DFT results

hexagonal GaN (P63mc) with Zr substituting for 6.25% of the Ga atoms (2.7×10²¹ cm⁻³), periodic dopants in charge state q = 0, undoped lattice parameters from r2SCAN, w/o SOC; HSE06 on r2SCAN geometries (remark: not checked against measurements; dopant states pin the Fermi level, so the carrier count is an estimate); mean energy of the second-lowest majority-spin Zr d level in the conduction band (above the valence band edge): 5.30 eV; bottom of the second-lowest majority-spin Zr d level in the conduction band (above the valence band edge): 5.16 eV; top of the second-lowest majority-spin Zr d level in the conduction band (above the valence band edge): 5.39 eV; filling of the second-lowest majority-spin Zr d level in the conduction band: 0.0 %; share on Zr of the second-lowest majority-spin Zr d level in the conduction band: 50 %